Simulation summary

- ordered In0.5Al0.5P0.5As0.5 (P3m1): GGA-PBE elastic constant C44 27.61 GPa, Poisson's ratio (Hill average) 0.274, longitudinal speed of sound in a polycrystal 5.088 km/s, transverse speed of sound in a polycrystal 2.841 km/s, elastic Debye temperature 322.6 K
- CoNi2Cu2 (I4/mmm): EAM (force field) elastic constant C44 99.15 GPa, Poisson's ratio (Hill average) 0.293, longitudinal speed of sound in a polycrystal 5.123 km/s, transverse speed of sound in a polycrystal 2.770 km/s, elastic Debye temperature 409.8 K
- ordered W0.5Mo0.5N (P3m1): PET-MAD-S 1.6 (machine-learned potential) elastic constant C44 41.78 GPa
- LaPd2Zn (P63/mmc): MACE-MPA-0 (machine-learned potential) elastic constant C44 25.98 GPa, Poisson's ratio (Hill average) 0.329, longitudinal speed of sound in a polycrystal 3.700 km/s, transverse speed of sound in a polycrystal 1.867 km/s, elastic Debye temperature 226.4 K